SOGGA run on Sr4SbAsBr2 (space group I-4m2) finished: mean atomic volume = 33.0 Å3/atom
PBEsol run on ZnRhY (space group P-62m, #189), (10-10) surface, slab thickness = 12.2 Å (remark: doubtful) finished: density of states N(E) averaged over approximately E_F ± 0.2 eV = 0.410 states/eV per atom
PBEsol run on Sn2AgMgSr (space group I-4m2, #119), (100) surface, slab thickness = 11.5 Å finished: E_surf = 0.84 J/m2
r2SCAN run on Cu2CdGeSe4 (copper cadmium germanium selenide) (space group Pmn21, #31), (010) surface, slab thickness = 13.7 Å finished: E_surf = 0.52 J/m2
r2SCAN run on PdCu5Zn6 (space group Cmmm), neutral Zn vacancy (next to 6 Cu, 2 Pd and 4 Zn), 36-atom cell, from the pure elements finished: defect formation energy = 1.24 eV
AM05 run on GaRu3Ti2 (space group P4/mmm, #123), neutral V_{Ru} center (next to 8 Ti), supercell of 24 atoms (remark: doubtful) finished: density of states N(E) averaged over approximately E_F ± 0.4 eV = 0.565 states/eV per atom
r2SCAN run on SnAu2Ba2 (space group Immm, #71) finished: mean atomic volume = 30.5 Å3/atom
PBEsol run on KRb2At3 (space group P-3m1, #164), (11-20) surface, slab thickness = 5.2 Å finished: IP = 5.29 eV
r²SCAN+rVV10 run on Co3Si (space group P63/mmc, #194), Ga_{Si} center, site fraction 1/6 finished: density of states N(E) averaged over approximately E_F ± 0.4 eV = 0.923 states/eV per atom, spin polarization near the Fermi level = -61.32 %, total spin magnetic moment of the cell = 23.62 μB, largest on-site spin moment = 1.434 μB
PET-OMat-S (machine-learned potential) run on Hf4GeC2P (space group P-6m2, #187) finished: heat of formation = -1.01 eV per atom
PBEsol run on eta-carbide-type Cu2Ti4O, Mn_{Ti} center (16-fold site), site fraction 1/16 finished: density of states N(E) averaged over approximately E_F ± 0.4 eV = 0.879 states/eV per atom, spin polarization near the Fermi level = -0.87 %, total spin magnetic moment of the cell = 1.319 μB, largest on-site spin moment = 2.933 μB
HSE06 run on Al8Cu2IrRu (space group C222, #21), neutral Cu_{Al} center (next to 11 Al, 2 Cu and 2 Ru), supercell of 36 atoms finished: density of states N(E) averaged over approximately E_F ± 0.4 eV = 0.292 states/eV per atom
r2SCAN run on Co3SrB2 (space group P6/mmm, #191), neutral V_{Sr} center, supercell of 36 atoms finished: avg. 1NN radial relaxation around the defect (+ outward, − inward) = -0.048 Å, maximum host-atom displacement = 0.664 Å
HSE06 run on MoZnN2 (space group P63/mmc, #194), (11-20) surface, slab thickness = 4.3 Å finished: E_vac − E_CBM = 3.89 eV
r2SCAN run on AuCu2InSn4 (space group P-3m1), (10-10) surface, 11.3 Å film finished: E_surf = 0.58 J/m2
HSE06 run on Ga4CoRu2Sc (space group R-3m, #166), (11-20) surface, slab thickness = 10.6 Å finished: vacuum work function = 4.48 eV